formula & case & functional & remark & slab deformation energy [eV] & deformation energy of the adsorbate [eV] & interaction energy of adsorbate and substrate frozen in their adsorbed geometries [eV] & nonlocal dispersion contribution to the adsorption energy [eV] \\
\hline
pyridine adsorbed on amorphous SiO2 with 4.1 F per nm² & 0.69 intact molecules per nm² & r2SCAN+rVV10 & one small patch, and a learned potential made the glass; the surface is metastable, as it has a lower form & 1.05 & 0.02 & -1.75 & -0.27 \\